Calculated properties

Calculations on the reaction Mo(C6H6)2 → C12H11Mo* + H* (by C-H scission) at a full inhibitor layer of acetic acid (bound by AcOH → C2H3O* + O* + ½ H2; 3.9 per nm²), less one molecule per cell, on bare Mo(110) (1.54 nm² cell) with r2SCAN+rVV10 (remark: a spectator ligand has slipped on or left its metal; an unconfirmed saddle; the inhibitors move aside, over an unknown barrier) yield a Bader charge of the reacting Mo atom at the transition state of 0.55 e, a Bader charge of the reacting C atom at the transition state of -0.46 e and a Bader charge of the reacting H atom at the transition state of -0.15 e.
Calculations on the reaction O-H* + MoCl5 → O-MoCl4* + HCl at a full inhibitor layer of tris(dimethylamino)(methyl)silane (bound by SiMe(NMe2)3 + H* → SiC5H15N2* + C2H7N; 1.4 per nm²), less one molecule per cell, on OH-terminated amorphous SiO2 (4.1 OH nm⁻²) (supercell area of 1.45 nm²) with r2SCAN+rVV10 (remark: one patch of a glass that a learned potential made; the slab has a lower form) yield a Bader charge of the reacting Mo atom at the transition state of 2.15 e and a Bader charge of the reacting Cl atom at the transition state of -0.43 e.
With r2SCAN+rVV10, we obtain for the reaction MoCl5 → MoCl4* + Cl* at a full inhibitor layer of iodoethane (bound by EtI → C2H4* + I* + ½ H2; 2.7 per nm²), less one molecule per cell, on bare W(110) (1.48 nm² cell) (remark: an unconfirmed saddle; the inhibitors move aside, over an unknown barrier; the reference layer relaxed to a lower form) a Bader charge of the reacting Mo atom at the transition state of 1.16 e and a Bader charge of the reacting Cl atom at the transition state of -0.59 e.